First-principles data

1. gas-phase reaction [LaI3]2 → 2 LaI3: a collision-limit estimate on CCSD(T)//PBE0-D3(BJ) (remark: not checked against measurements) log10(k∞,max/s⁻¹) at 200 °C -3.7, log10(k∞,max/s⁻¹) at 300 °C 0.4, log10(k∞,max/s⁻¹) at 400 °C 3.3
2. loss of OH from P(OH)2 to give P(OH) in the gas phase: CCSD(T)//ωB97X-D3(BJ) (remark: not checked against measurements) D_0 4.03 eV
3. reaction Ru(PhEt)(chd)* → Ru(cyclo[C(CHCH3)CHCHCHCHCH])(chd)* + H* on Ru(0001) precovered with 1.3 PhEt per nm², 1.59 nm² cell, PhEt: ethylbenzene, chd: 1,3-cyclohexadiene: RPBE//rev-vdW-DF2 ETS(covered) − ETS(clean), both relative to the gas phase 1.37 eV
4. gaseous GeBr4, name: germanium tetrabromide: ωB97M-V without VV10//ωB97X-D3(BJ) (remark: not checked against measurements) mean electronic polarisability at zero frequency 17.3 Å^3
5. one Cs atom on free-standing graphene with a six-atom hole (one ring): r²SCAN+rVV10 (remark: not checked against measurements; leaving the opening costs more) trans-sheet penetration energy barrier measured from the as-landed position 0.44 eV
6. CoSi2 (Fm-3m), fluorite-type structure, in compression along [111], other stresses relaxed: r²SCAN E (small strain) 265 GPa
7. interstitial H in amorphous In-Ga-O with an In/Ga atomic ratio of 1/1, site average: HSE06 (relaxed in HSE06) (remark: a learned potential made the glass; not checked against measurements; in r2SCAN it would probably ionise first at some sites) easiest single-hop barrier for hydrogen migration among the metal cations, charge state -1 0.84 eV
8. electron-impact dissociative attachment of TaH3 gas forming TaH2 and H⁻: r²SCAN-D4//ωB97X-D3(BJ) (remark: not checked against measurements; a ground state's spin is unsure) thermodynamic threshold energy at 0 K 2.44 eV
9. HfO2 (amorphous, initially bare) after O → S substitution at 10.0 nm⁻², surface unit cell of 1.20 nm²: r²SCAN+rVV10 (remark: a rebuilt layer, which a real surface needn't reach; one patch of a glass that a learned potential made; the slab may be too thin) average Bader atomic charge before the modification, for lifted surface Hf bonded to 5 of the added S 2.67 e, Bader charge after modification (mean), lifted surface Hf bonded to 5 added S 2.19 e
10. amorphous Al2O3 with 7.2 OH per nm², reaction O-H* + MoOCl4 → O-MoOCl3* + HCl at a full inhibitor layer of acetylacetone (enol) (bound by Hacac + OH* → C5H7O2* + H2O; 3.6 per nm²), 1.11 nm² cell: optB88-vdW//r²SCAN+rVV10 (remark: not checked against measurements; a product has no bond to the surface, and might desorb; one patch of a glass that a learned potential made; the slab has a lower form) reaction energy from the separated reactants to the adsorbed products 0.84 eV, overall reaction energy, separated reactants to separated products -0.09 eV
11. an isolated pair of neutral He and Cr atoms, lowest electronic state found, relative to the separate atoms: scalar-relativistic LDA (remark: not checked against measurements) E_int at R = 0.25 Å 739.4 eV, E_int at R = 0.3 Å 491.0 eV, E_int at R = 0.35 Å 335.4 eV, E_int at R = 0.4 Å 235.5 eV, E_int at R = 0.45 Å 169.7 eV, E_int at R = 0.5 Å 125.4 eV
12. the gas-phase silylation Ru(EtCp)(dmpd) + SiH4 → Ru(EtCp)(SiH3) + Hdmpd, Hdmpd: 2,4-dimethyl-1,3-pentadiene, dmpd: 2,4-dimethylpentadienyl: transition-state theory with Eckart tunneling on PW6B95-D3(BJ)//ωB97X-D3(BJ) (remark: not checked against measurements; in ωB97M-V at 300 °C it's limited by the products' separation, so only an upper bound) base-10 logarithm of the limiting high-pressure rate constant k∞ in cm³ molecule⁻¹ s⁻¹ at 100 °C -34.4, base-10 logarithm of the limiting high-pressure rate constant k∞ in cm³ molecule⁻¹ s⁻¹ at 200 °C -28.2, base-10 logarithm of the limiting high-pressure rate constant k∞ in cm³ molecule⁻¹ s⁻¹ at 300 °C -24.1, base-10 logarithm of the limiting high-pressure rate constant k∞ in cm³ molecule⁻¹ s⁻¹ at 400 °C -21.2
13. polar orthorhombic (Pca21) ZrO2 with Mg on 3.12% of the cation sites and compensating vacancies on 1.56% of the O sites, (111) film at 0% biaxial strain, one quasi-random Zr31MgO63 cell, uniform polarization reversal with oxygen crossing the cation planes, through Pbcm: HSE06 on r²SCAN+rVV10 geometries computed band-gap energy (at the transition state) 4.91 eV
14. Br⁺ fragment ion production via e⁻ + NiOBr → NiO + Br⁺ + 2e⁻ in the gas phase: r²SCAN-D4//ωB97X-D3(BJ) (remark: not checked against measurements) thermodynamic threshold energy at 0 K 15.03 eV
15. a free-standing (01-11) film of 4 cation layers cut from hexagonal (P-3m1) La2O3, indexed on a 3.9 × 3.9 × 6.1 Å cell, bare: r²SCAN on r²SCAN+rVV10 geometries (remark: not checked against measurements) E_surf (mean of both faces) 0.75 J m-2, energy relative to the bulk hexagonal (P-3m1) phase 318.8 meV per cation, absolute vacuum-level difference between the two surfaces 0.00 eV
16. adlayer of atomic N on N-terminated ε-TaN(10-11), 1.12 nm² surface supercell: rev-vdW-DF2 WF at 0.9 per nm² 4.48 eV, mean Bader partial charge summed over each adsorbate, at 0.9 adsorbates per square nanometer -1.40 e, WF at 3.6 per nm² 5.07 eV, mean Bader partial charge summed over each adsorbate, at 3.6 adsorbates per square nanometer -1.39 e, WF at 4.5 per nm² 5.13 eV, mean Bader partial charge summed over each adsorbate, at 4.5 adsorbates per square nanometer -1.39 e